Computed values

DFT-r2SCAN predicts that NaScBi₂Sb₂ [Pm] has a ΔE_f of -0.36 eV atom⁻¹. PBE+U predicts that BaYNiO4 [Pnma] has a ΔE_f of -2.66 eV atom⁻¹. DFT-PBEsol predicts that PtCuNi [F4̄3m] has a ΔE_f of 0.44 eV atom⁻¹. DFT-PBE gives Cs₄BiTaH₁₂ [P3̄m1] a ΔE_f of 0.16 eV atom⁻¹. DFT-r2SCAN predicts that Fe₃ZnC [Pm3̄m] (remark: doubtful: it includes the strain energy of another functional's geometry) has a ΔE_f of 0.15 eV atom⁻¹. PET-OMat-S (machine-learned potential) predicts that IrNi2Cu2 [I4/mmm] has a ΔE_f of 0.14 eV atom⁻¹. DFT-PBEsol gives HfSiC2 [P3m1] a ΔE_f of -0.04 eV atom⁻¹. SevenNet-0+D3(BJ) (machine-learned potential) predicts that PbSiO₄ [Cmmm] has a ΔE_f of -1.63 eV atom⁻¹. MACE-MPA-0 (machine-learned potential) gives LaY₂AlO₆ [P3m1] a ΔE_f of -3.22 eV atom⁻¹. DFT (LDA) predicts that GeSe [F-43m] (remark: doubtful: it includes the strain energy of another functional's geometry) has a ΔE_f of 0.14 eV atom⁻¹. Measurements on GeSe (Pnma) find a formation enthalpy of -50.3 kJ/mol (298.15 K). SevenNet-0 (machine-learned potential) predicts that In₂GeHfO₇ [Cm] has a ΔE_f of -2.13 eV atom⁻¹. RPBE gives AgCuSn₂ [Pnnm] a ΔE_f of 0.05 eV atom⁻¹.